First-principles data

Compound  Symmetry  Case  Functional  Remark  Result
GeWO5  I4mm  8 GPa  PBE  -  lattice constant a 5.064 Å; lattice constant c 8.521 Å; density 5.114 g/cm³; mean distance to the nearest neighbour 1.789 Å; shortest distance from O to its first shell of neighbours 1.776 Å; longest distance from O to its first shell of neighbours 1.852 Å
Mg4PbSiO8  F-43m  +2% (111) biaxial strain  MACE-MPA-0 (machine-learned potential)  -  volume 11 Å³ per atom
Mn3GaP  Pm-3m  -  r2SCAN  not the ground state  net moment 2.2 μB per atom
double perovskite Ba2ScNbO6  -  -  PBEsol  -  energy of formation -3.2 eV per atom
K4LiF5  R-3m  -  PBEsol  -  density 2.610 g/cm³; mean distance to the nearest neighbour 2.520 Å; lattice constant a 3.570 Å; lattice constant c 44.67 Å; mean distance from the K site to its 6 nearest neighbours 2.609 Å
SnGeO4  P-3m1  -  HSEsol  -  calculated smallest direct gap 3.103 eV
SrAl2ZrO6  P4/mmm  -  PBE  doubtful: it includes the strain energy of another functional's geometry  energy of formation -3.0 eV per atom
Na2TaNbO6  R3  +2% (0001) biaxial strain  PBEsol  -  energy relative to the unstrained cell 6.790 meV/atom; mean in-plane stress, positive in tension 4.706 GPa
shandite Co3In2S2  -  -  PBEsol  -  density of states within about 0.2 eV of the Fermi level 0.713 states/eV per atom
IrNiGeSi  P21/m  -  r2SCAN  doubtful: it includes the strain energy of another functional's geometry  energy of formation -0.5 eV per atom
α-titanium  P63/mmc  +2.4% (0001) biaxial strain  PBE  -  density of states within about 0.2 eV of the Fermi level 1.107 states/eV per atom; energy relative to the unstrained cell 9.190 meV/atom; mean in-plane stress, positive in tension 4.499 GPa
lithium zirconium nitride (Li2ZrN2)  P-3m1  uniaxially strained by -1.5% along [11-20]  HSE06@PBE  -  calculated band gap 2.8 eV
CuNiF4  Cmmm  +1.5% uniaxial strain along [100]  PET-OMat-S (machine-learned potential)  -  energy relative to the unstrained cell 1.240 meV/atom; uniaxial stress, positive in tension 2.282 GPa
SnZnSSe  P-6m2  2 GPa  rev-vdW-DF2  -  change in volume -9.221 %
BiCrTiO5  C2/m  -  PBE+U  -  volume 15 Å³ per atom
Sc2Se2Te  -  sheet, +1.2% biaxial strain in its plane  LDA  -  hole mass (harmonic mean over directions) 0.175 m_e
TiHfCN  P4/mmm  -  SevenNet-l3i5 (machine-learned potential)  -  lowest optical phonon at the zone centre (negative if imaginary) 179.4 cm⁻¹
KMo3S3  P63/m  -0.5% (0001) biaxial strain  PET-OMAD-S+D3(BJ) (machine-learned potential)  -  volume 19 Å³ per atom
NbReS2Se2  P3m1  -  PET-OMat-S (machine-learned potential)  doubtful: it includes the strain energy of another functional's geometry  energy of formation -0.5 eV per atom
CoNiSb6  C2/m  +1% biaxial strain in the (001) plane  PBEsol  -  energy relative to the unstrained cell 2.508 meV/atom; mean in-plane stress, positive in tension 1.544 GPa
Mg8S4Te3Se  P3m1  -  PET-OMat-S (machine-learned potential)  -  lowest optical phonon at the zone centre (negative if imaginary) 35.57 cm⁻¹
Mg2Zn3S4Se  R3m  uniaxially strained by +3% along [11-20]  PBE  -  mean electron mass 0.18 electron masses
LaTaN2O  Fmmm  +2% uniaxial strain along [010]  r2SCAN  -  longest distance from Ta to its first shell of neighbours 2.098 Å; mean transverse strain -0.451 %
FeCoB  Ima2  -1.5% (001) biaxial strain  PBEsol  -  longest distance from B to its first shell of neighbours 2.130 Å; strain normal to the (001) plane 1.319 %